According to r2SCAN+rVV10, PbSe (F-43m) (remark: doubtful: the cell is unstable against strain in DFT) has an elastic constant C11 of 36.72 GPa, an elastic constant C12 of 36.28 GPa and an elastic constant C44 of -8.81 GPa.
At the DFT-PBEsol level, SrTiO3 (R3m, no. 160) (constrained to the BaTiO3 lattice) shows an elastic constant C11 of 209.3 GPa, an elastic constant C12 of 54.48 GPa, an elastic constant C13 of 19.37 GPa, an elastic constant C33 of 158.0 GPa and an elastic constant C44 of 9.12 GPa.
According to MACE-MPA-0 (machine-learned potential), HfSi3C2Ge2 (P3m1) has an elastic constant C11 of 196.7 GPa, an elastic constant C12 of 82.89 GPa, an elastic constant C13 of 79.61 GPa, an elastic constant C33 of 230.8 GPa and an elastic constant C44 of -115.7 GPa.
According to PET-OMat-S (machine-learned potential), Pb3HgSe4 (R-3m) has an elastic constant C11 of 25.05 GPa, an elastic constant C12 of 81.50 GPa, an elastic constant C13 of 37.74 GPa, an elastic constant C33 of 65.76 GPa and an elastic constant C44 of -45.42 GPa.